Simulation summary

Sc2GeSiO7 [Cm], -1.6% biaxial strain in the (001) plane; r2SCAN+rVV10 (remark: doubtful); directionally averaged hole effective mass (harmonic mean) 2.895 mₑ
ZrSi₃O₈ [C222]; WC (remark: doubtful); directionally averaged hole effective mass (harmonic mean) 2.926 mₑ
GeSiO₄ [I4̄]; PBE (remark: doubtful); directionally averaged hole effective mass (harmonic mean) 5.337 mₑ
GeSi₅C₆ [P3m1], same cell size and shape as SnSi₅C₆; PBEsol; directionally averaged hole effective mass (harmonic mean) 0.572 mₑ
LaYGa2O6 [P4/mmm]; RPBE (remark: doubtful); directionally averaged hole effective mass (harmonic mean) 2.010 mₑ
Ga₄TeSeS₂ [P3m1]; PBE+D3(BJ); directionally averaged hole effective mass (harmonic mean) 0.246 mₑ; polycrystalline shear modulus in the Voigt-Reuss-Hill approximation 19.69 GPa; E_Hill 48.85 GPa; elastic stiffness c11 92.60 GPa; elastic stiffness c12 23.41 GPa
Na₂In₂GeS₆ [Cc], +2.25% strain along the [100] axis, no transverse cell relaxation; PBE (remark: doubtful); directionally averaged hole effective mass (harmonic mean) 1.326 mₑ
PbCl2, sheet; r2SCAN; directionally averaged hole effective mass (harmonic mean) 1.825 mₑ; average two-dimensional elastic modulus E2D 16.30 N/m
GaBNP [P-6m2]; rVV10; directionally averaged hole effective mass (harmonic mean) 0.258 mₑ
rubidium sodium magnesium fluoride Rb₃NaMg₄F₁₂ [Im3̄m], under biaxial strain of +1.5% in the (111) plane; PBE (remark: doubtful); directionally averaged hole effective mass (harmonic mean) 2.744 mₑ
Cd₅S₃Se₂ [R3m]; r2SCAN; directionally averaged hole effective mass (harmonic mean) 0.364 mₑ
yttrium gallium sulfide YGaS₃ [R3c], pressure: 0.5 GPa; BLYP; directionally averaged hole effective mass (harmonic mean) 0.740 mₑ
PbCaZr2O6 [I-42m]; PBEsol; directionally averaged hole effective mass (harmonic mean) 1.227 mₑ
HfZr2O6 [C2], +2.4% uniaxial strain along [100]; r2SCAN+rVV10 (remark: doubtful); directionally averaged hole effective mass (harmonic mean) 2.174 mₑ
ZnCdSSe [Pm]; PBEsol; directionally averaged hole effective mass (harmonic mean) 0.231 mₑ
PbGe₃SSe₃ [R3m]; r2SCAN; directionally averaged hole effective mass (harmonic mean) 0.180 mₑ
barium aluminum zirconium oxide BaAl₂ZrO₆ [R32]; PBE; directionally averaged hole effective mass (harmonic mean) 1.102 mₑ
Zn₂SSe [P3m1], under biaxial strain of +1% in the (0001) plane; PW91; directionally averaged hole effective mass (harmonic mean) 0.341 mₑ
ZrSiC₂ [P3m1], P3m1-ordered, unlike-pair fraction 38%; PBE (remark: doubtful: the gap is so narrow that the bands may be inverted); directionally averaged hole effective mass (harmonic mean) 0.265 mₑ
Ga4AlPAs4 [Cm]; PBE; directionally averaged hole effective mass (harmonic mean) 0.153 mₑ
hexagonal boron nitride, under uniaxial strain of -0.8% in the [112̄0] direction; rev-vdW-DF2 (remark: doubtful); directionally averaged hole effective mass (harmonic mean) 0.936 mₑ
indium gallium aluminum oxide In₂GaAlO₆ [R3]; PBE; directionally averaged hole effective mass (harmonic mean) 1.950 mₑ
gallium telluride Ga₇Te₁₀ [R32], pressure: 8 GPa; r2SCAN; directionally averaged hole effective mass (harmonic mean) 1.102 mₑ
Sc3Al2GaN6 [Pmm2]; mBJ; directionally averaged hole effective mass (harmonic mean) 0.508 mₑ